Formula & Symmetry & Case & Method & Remark & CBM effective mass [m₀] \\
\hline
monoclinic C₂₀H₈S₂ & P2₁/c & at 3 GPa & rVV10 & - & 3.12 \\
tetragonal Co₂Nb₂SiGe & P4̄m2 & - & LDA & - & 0.22 \\
rhombohedral Al₅In₂P₅As₂ & R3m & - & PBEsol & - & 0.36 \\
rhombohedral NiBaF₆ & R3̄m & +3% biaxial strain in the (0001) plane & r2SCAN & doubtful & 2.33 \\
orthorhombic AlKO₂ & - & - & HLE16 & - & 0.53 \\
delafossite InCuO₂ & R3̄m & - & HLE16 & - & 0.41 \\
monoclinic CuNCO & P2₁/m & +0.75% biaxial strain in the (001) plane & r²SCAN+D3(BJ) & doubtful & 1.77 \\
monoclinic C₁₄H₈O₂ & P2₁/c & at 0.5 GPa & r²SCAN+D3(BJ) & - & 2.64 \\
monoclinic W₄S₃Se₅ & Pm & -1.6% biaxial strain in the (001) plane & r²SCAN+D3(BJ) & doubtful & 0.46 \\
rhombohedral SbGaS₃ & R3m & - & N12 & - & 0.45 \\
tetragonal SnGaKS₄ & I4̄ & - & HSE06 & - & 0.47 \\
monoclinic C₁₂H₁₂S₄ & P2₁/c & at 3 GPa & rVV10 & - & 7.12 \\
orthorhombic PbCsIBr₂ & Cmc2₁ & - & r2SCAN & - & 0.57 \\
monoclinic C₁₀H₆O₆ & C2/c & at 6 GPa & HSE06+D3(BJ) & - & 1.96 \\
trigonal Sn₂CaTe₃ & P3̄m1 & +2% biaxial strain in the (0001) plane & BEEF-vdW & - & 0.18 \\
rhombohedral CaRb₂Se₂O₈ & R3̄m & -2.25% biaxial strain in the (0001) plane, other dimensions held & HSE06 & - & 0.48 \\
orthorhombic C₃S₂ & Cmce & - & rev-vdW-DF2 & - & 1.32 \\
cubic SiN₂ & Pa3̄ & +2.4% biaxial strain in the (001) plane, other dimensions held & HSE06 & - & 0.57 \\
monoclinic C₃H₃BrN₂S₃ & P2₁/m & -1.5% biaxial strain in the (001) plane & r²SCAN+rVV10 & doubtful & 3.37 \\
monoclinic PtZr₂S₆ & C2/m & at 6 GPa & HISS & doubtful & 0.67 \\
orthorhombic AlIn₂Sb₃ & Imm2 & - & r2SCAN & - & 0.04 \\
palmierite-type Nb₂Ba₃O₈ & R3̄m & - & r2SCAN & - & 0.45 \\
cubic Sr₆N₂BiAs & Fm3̄m & - & mBJ & - & 0.30 \\
hexagonal AlScLa₂O₆ & P6̄m2 & - & SOGGA & - & 0.56 \\
triclinic Pb₄H₆Cl₁₀Si₄ & P1̄ & -2.4% uniaxial strain along [100] & LDA & - & 1.12 \\
orthorhombic MgLi₂Cl₄ & Cmmm & on the lattice of Li2MgBr4 & TM & - & 0.43 \\
tetragonal Al₂ScLaO₆ & P4/mmm & +2.25% shear strain between [100] and [001] & r2SCAN & - & 0.80 \\
cubic Zn₃BeSe₄ & P4̄3m & +3% uniaxial strain along [001], other dimensions held & LDA & - & 0.11 \\
triclinic FeTeCl₇ & P1 & at 4 GPa & rev-vdW-DF2 & doubtful & 3.71 \\
orthorhombic In₃AlN₄ & Amm2 & - & r2SCAN & - & 0.12 \\
monoclinic C₁₆Co₃CrNO₁₄ & P2₁/m & at 6 GPa & r²SCAN+rVV10 & doubtful & 9.32 \\
rhombohedral ZrHf₃S₈ & R3̄m & +2.4% uniaxial strain along [1-100] & r²SCAN+D3(BJ) & - & 0.48 \\